Within r2SCAN+rVV10, hydroxylated anatase TiO2(001), with 4.7 terminal OH per nm², after adsorbing 4.7 HF per nm² (1.28 nm² cell) (remark: a rebuilt layer, which a real surface needn't reach) is found to have an E$_{v}$ of the slab's upper half relative to E$_{vac}$ of -7.07 eV and a lowest unoccupied eigenvalue of the upper half of the slab, aligned to the vacuum level of -4.37 eV.